* CsK2RhO2 [I4/mmm], +1% biaxial strain in the (001) plane: vdW-DF-cx magnetic moment 0.33 μB/atom
* Y2Zn2In [P4/mbm]: vdW-DF-cx (remark: doubtful: it includes the strain energy of another functional's geometry) heat of formation -0.52 eV atom⁻¹
* CsMg2Cu2As3 [Pmmm]: SevenNet-l3i5 (machine-learned potential) (remark: without LO-TO splitting) maximum zone-center phonon frequency (no LO-TO splitting) 268 cm^-1
* C7H4BrNS [P21], at 3 GPa: rVV10 conduction-band effective mass 1.53 m₀